Computed values

ordered K1.5Na0.5SO4 (P-3m1, #164) | GGA-PBEsol | E_form: -1.95 eV per atom